First-principles data

With Stillinger-Weber (force field), we obtain for monoclinic Zn4Te2SSe (space group #5) (C2 configuration) an incompressibility of 82 GPa.
With SevenNet-0 (machine-learned potential), we obtain for stannite Ag2ZnSiS4 an incompressibility of 51 GPa.
Calculations on Co2Ni2GeSi3 (space group Pm) with GFN1-xTB (tight binding) yield an incompressibility of 125 GPa.
Calculations on tetragonal Hg3SnS2Te2 (space group #123) with PET-OMat-S (machine-learned potential) yield an incompressibility of 48 GPa.
As measured, Co (Fm-3m) has a bulk modulus of 187 GPa (fcc). Calculations on fcc Co with DFT (PBE) yield an incompressibility of 204 GPa.
With DFT (PBEsol), we obtain for AuCuO (space group Cmme) an incompressibility of 121 GPa.
With r²SCAN+rVV10, we obtain for trigonal In3GaSe3S (space group #156) an incompressibility of 29 GPa.
With MACE-MPA-0 (machine-learned potential), we obtain for cubic Ba4TeSe3 (space group #221) an incompressibility of 35 GPa.
In experiments on ZnCl2 (distorted CdI2 type), the bulk modulus is 45 GPa (high-pressure phase). With r²SCAN+rVV10, we obtain for rhombohedral ZnCl2 (space group #166) an incompressibility of 28 GPa.
Calculations on rhombohedral YScO3 (space group #148) with DFT (PBEsol) yield an incompressibility of 164 GPa.
Calculations on rhombohedral In5AsSb4 (space group #160) with PET-OMAD-S (machine-learned potential) yield an incompressibility of 43 GPa.
With PET-OMat-S+D3(BJ) (machine-learned potential), we obtain for monoclinic CaCdCl4 (space group #12) an incompressibility of 19 GPa.
With DFT (PBEsol), we obtain for orthorhombic Ba2TiPbO6 (space group #38) an incompressibility of 111 GPa.
Measurements on Ge (diamond, Fd-3m) find a bulk modulus of 75 GPa (single crystal, adiabatic). With PET-OMAD-S (machine-learned potential), we obtain for 4H-Ge an incompressibility of 62 GPa.
Calculations on tetragonal TaNbC2 (space group #123) with r2SCAN meta-GGA yield an incompressibility of 325 GPa.
Calculations on IrCu (space group Pm-3m) with DFT (PBEsol) yield an incompressibility of 270 GPa.
Calculations on rhombohedral MgCoO3 (space group #148) with r²SCAN+rVV10 yield an incompressibility of 195 GPa.
Calculations on trigonal IrNiCu (space group #156) with PET-OMat-S (machine-learned potential) yield an incompressibility of 212 GPa.
With DFT (PBEsol), we obtain for skutterudite IrP3 (space group Im-3) an incompressibility of 186 GPa.
With r2SCAN meta-GGA, we obtain for tetragonal TiSF2 (space group #123) (in the unit cell of HfSF2) an incompressibility of 45 GPa.
Calculations on AuZn3 (space group Pm-3m) with DFT (PBEsol) yield an incompressibility of 118 GPa.
Calculations on monoclinic Hf3WSi2 (space group #5) with PET-MAD-S 1.6 (machine-learned potential) yield an incompressibility of 155 GPa.
Calculations on monoclinic W3MoSi8 (space group #10) with MACE-MPA-0 (machine-learned potential) yield an incompressibility of 294 GPa.
Calculations on triclinic In2Ga4ScAlS12 (space group #1) with MACE-MPA-0 (machine-learned potential) (remark: doubtful: it relaxed to a cell whose proportions differ from the given one's by over 8%) yield an incompressibility of 30 GPa.